{"formula": "a W vacancy near the interface of amorphous Al2O3 on monolayer WSe2", "case": "3.2 Å into the monolayer WSe2 from interface 2, at a site bonded to 6 Se", "xc": "r²SCAN+rVV10", "remark": "one site in one model; one charge is only metastable; includes a wider rearrangement of the stack; the carrier is trapped on other atoms nearby; not converged with the cell's size; a broken-symmetry spin state; the same calculation in HSE06 missed its lab check", "energy separation from the monolayer WSe2 VBM up to the (-3/-4) transition level [eV]": 1.51}